Calculated properties

According to r²SCAN, Y5Al2Te (space group I4/mcm) has a slope of ln(magnetic moment) vs. ln(volume) of 1.13 and a modulus of hydrostatic compression of 53.6 GPa.
According to r²SCAN, IrPdB (space group Fdd2) has an average interband contribution to Im(ε) in the 800–2500 nm range of 48.
At the r²SCAN level, ordered Zr0.25Ti0.75N (space group Cmmm) shows a λ at the reflectance dip of 410 nm and a reflectivity at the bottom of the spectral dip of 11 %.
According to r²SCAN+rVV10, Cs2KBP2 (space group C2/m) has a splitting of the top two valence bands of 0.00 eV.
At the r²SCAN level, Mg2CuZn3 (space group R-3m) shows a CIE 1976 lightness of 89, a redness (a*) of 2, a CIE b* of -2 and a C* of 2.
At the r²SCAN level, Y3S4 (space group I4/mmm) shows an yttrium 4d density of states at the Fermi energy per eV per yttrium atom of 0.46 and a sulfur 3p density of states at the Fermi energy per eV per sulfur atom of 0.043.
At the r²SCAN level, NaGaH3BP2O10 (space group C2/c) shows a density of states effective mass for electrons of 0.52 m₀, a CB effective density of states at 300 K of 9.4e+18 cm⁻³, a spacing of the two lowest CBs of 2.06 eV, an effective hole mass of 9.7 m₀, a hole density-of-states effective mass of 15 m₀ and a N_v at 300 K of 1.4e+21 cm⁻³.
At the r²SCAN+rVV10 level, Rb2AuIBr6 (space group P21/c) shows an electric field gradient (EFG) V_zz at rubidium nuclei of 1.05 ×10²¹ V/m², an EFG asymmetry parameter η at the Rb site of 0.84, an absolute value of the nuclear quadrupole coupling constant of rubidium of 3.38 MHz, a Rb NQR frequency ν_NQR (highest line) of 1.88 MHz, an electric field gradient (EFG) V_zz at iodine nuclei of 166 ×10²¹ V/m² and an EFG asymmetry parameter η at the I site of 0.02.
According to r²SCAN, La5Co2Ge (space group I4/mcm) has a slope of ln(magnetic moment) vs. ln(volume) of 2.70 and a modulus of hydrostatic compression of 46.0 GPa.
At the r²SCAN level, Sr2Au7Ga12 (space group P-3) shows an average Sr Bader charge of 1.44 e, an average Au Bader charge of -1.13 e and an average Ga Bader charge of 0.42 e.
At the r²SCAN level, Mg5Pt6Zn (space group Cmmm) shows a spectral width of the hyperbolic regime of 0.00 eV and an average interband contribution to Im(ε) in the 800–2500 nm range of 16.
At the r²SCAN level, TiTa4Nb (space group P-3m1) shows a heat of formation of 0.0 eV/atom.
At the r²SCAN level, YNiCu4 (space group P-6m2) shows an imaginary part of the dielectric constant due to interband transitions at 3 eV of 8.2 and an imaginary part of the dielectric constant due to interband transitions at 5 eV of 5.3.
According to r²SCAN, PrLuO3 perovskite has a splitting of the top two valence bands of 0.00 eV.
At the r²SCAN+U level, CaCd2NpO6 (space group R3) shows a theoretical min. direct gap of 2.92 eV and a theoretical E_g (with SOC) of 2.53 eV.
At the r²SCAN level, Sc2TiNbGe2 (space group P-4m2) shows a heat of formation of -0.8 eV/atom.
At the r²SCAN+U level, MnFeSi2O6 (space group C2/c) shows a largest sphere-integrated spin magnetisation of 4.23 μ_B.
According to r²SCAN+rVV10, Cs4Ce3USe8 (space group R-3m) has a shortest U–Se bond length of 2.98 Å, a shortest Ce–Se bond length of 3.00 Å and a shortest Cs–Se bond length of 3.60 Å.
At the r²SCAN level, TlCeP2S6 (space group P21/c) shows an energy above the convex hull of 0.0 meV/atom, an atomization energy per atom of 4.02 eV/atom, a crystal density of 4.04 g/cm³ and a formation energy with SOC of -0.951 eV/atom.
According to r²SCAN, Pr5GeSi2 (space group I4/mcm) (remark: metallic, and in good metals electrons carry most of the heat) has a Pugh's ratio B/G of 1.84, a longitudinal sound velocity of 3.99 km s⁻¹, a transverse wave speed c_T of 2.24 km s⁻¹, an average acoustic velocity of 2.49 km s⁻¹, a θ_Debye of 245 K and a κ_L,min of 0.52 W/(m·K).
According to r²SCAN, La2Ni3RhGe4 (space group P-4m2) has a Rh 4d PDOS per atom integrated over occupied states of 8.3, an occupied Rh 4d band center relative to the Fermi level of -2.84 eV, a Ge 4s PDOS per atom integrated over occupied states of 1.4, an occupied Ge 4s band center relative to the Fermi level of -8.94 eV, a Ge 4p PDOS per atom integrated over occupied states of 2.9 and an occupied Ge 4p band center relative to the Fermi level of -3.27 eV.
At the r²SCAN level, YMg14Sn (space group Amm2) shows a maximum ρλ over the transport axes of 25.1 ×10⁻¹⁶ Ω m².
According to r²SCAN, Am6TeO12 (space group R-3) has a theoretical min. direct gap of 0.05 eV and a theoretical E_g (with SOC) of 0.06 eV.
At the r²SCAN level, YRh2IrC (space group P4/mmm) shows a shortest Ir–C bond length of 2.03 Å, a shortest Rh–C bond length of 2.11 Å and a shortest Y–Rh bond length of 2.93 Å.